We ran DFT-HSE06 on platinum on the zirconium site in ordered Hf0.5Zr0.5O2 [P21, #4] (chemically ordered alloy) and found that its minimum Pt–O interatomic distance in charge state -1 is 2.02 Å, its off-center distance of the Pt dopant, charge state -1 is 0.32 Å, its minimum Pt–O interatomic distance in charge state -2 is 1.97 Å, its off-center distance of the Pt dopant, charge state -2 is 0.89 Å, its minimum Pt–O interatomic distance in charge state -4 is 2.01 Å and its off-center distance of the Pt dopant, charge state -4 is 1.26 Å.